Calculated properties

According to MGGAC, a (110) thin film of Ti<sub>3</sub>V (about 11 Å thick, with Ta for the outermost Ti) has a computed band gap of 0.00 eV.

At the HISS level, the (100) surface of Hf5C4N (C2/m) (14.1 Å film) (remark: doubtful: it includes the strain energy of another functional's geometry) shows a specific surface energy of 4.61 J/m2.

According to HISS, a (100) slab of tetragonal cadmium selenide (CdSe) (P4<sub>2</sub>/mnm, #136) (11.1 Å film) has a computed band gap of 2.41 eV. Experimentally, bulk CdSe (P63mc) has a band gap of 1.7 eV (bulk).

At the MACE-MPA-0+D3(BJ) (machine-learned potential) level, a neutral Te-on-Au antisite in K5AuO2Te (P4/mmm) (36-atom cell, from the pure elements) shows an E<sub>f</sub> of -0.89 eV.

At the PBEsol level, a (110) slab of tetragonal TaPt<sub>2</sub> (I4/mmm, #139) (11.9 Å film) shows a N(E) within ~0.2 eV of E<sub>F</sub> of 0.492 states/eV per atom.

According to PBEsol, tetragonal Zn<sub>2</sub>SiGeP<sub>4</sub> (I-4, #82) has a polycrystalline longitudinal sound velocity of 6.425 km/s, a polycrystalline shear wave velocity of 3.718 km/s and a Debye temperature (elastic) of 458.9 K.

At the r2SCAN level, N substituting for O (site 3 of 5) in alpha-NiMoO4 (C2/m) (3.12% N) shows a lattice parameter a of 9.515 Å, a unit-cell parameter b of 8.743 Å, a lattice parameter c of 7.635 Å, an average distance from the dopant site to its 4 nearest neighbors of 2.044 Å and a ΔV/V (per-atom volumes) of -0.377 %.

According to HSE06, rhombohedral Mg<sub>2</sub>HfGeO<sub>6</sub> (R3, #146) has an energy relative to the composition-weighted average of MgGeO<sub>3</sub> and MgHfO<sub>3</sub> in their R-3 forms of 31.43 meV per atom.

At the LDA level, SnGe7Se8 (Cm) (remark: doubtful: it includes the strain energy of another functional's geometry) shows an energy relative to the composition-weighted average of SnSe and GeSe in their Pnma forms of 3.317 meV per atom.

According to HSE06, the (100) surface of EuHfS3 (Pnma) (14.1 Å film) has a largest local magnetic moment (spin contribution) of 6.913 Bohr magnetons.

At the r2SCAN level, the (110) surface of CdSbO2Cl (P21/m) (13.2 Å film) shows an electron affinity χ of 3.57 eV.

At the HISS level, rhombohedral SnGe<sub>4</sub>S<sub>2</sub>Se<sub>3</sub> (R3m, #160) (remark: doubtful) shows a computed minimum direct energy gap of 0.403 eV.

According to r2SCAN, monoclinic Co<sub>5</sub>IrCu<sub>2</sub>Al<sub>6</sub> (Pm, #6) has a N(E) within ~0.4 eV of E<sub>F</sub> of 0.541 states/eV per atom, a near-E<sub>F</sub> spin polarization of -38.84 % and a largest local magnetic moment (spin contribution) of 2.013 Bohr magnetons.

According to PBEsol+U, a (100) slab of orthorhombic BaNd<sub>2</sub>CoO<sub>5</sub> (Immm, #71) (3.7 Å film) has a largest local magnetic moment (spin contribution) of 2.827 Bohr magnetons.

According to SOGGA, Cd2Hg3S3Se2 (Imm2) (remark: doubtful: it includes the strain energy of another functional's geometry) has a heat of formation of -0.31 eV/atom.

According to r2SCAN+D3(BJ), S substituting for Te in V2Te (P4/nmm) (1 in 8) has a N(E) within ~0.4 eV of E<sub>F</sub> of 0.769 states/eV per atom.